{"compound": "YPtPdIn", "space_group": "F-43m", "method": "hybrid DFT (HSE06)", "density of states within about 0.4 eV of the Fermi energy [states/eV per atom]": 0.402}
{"compound": "Mg₂IrAl₃", "space_group": "No. 166", "system": "Au at the Ir position (Au_Ir), 1 in every 8 substituted", "method": "DFT (LDA)", "density of states within about 0.4 eV of the Fermi energy [states/eV per atom]": 0.370}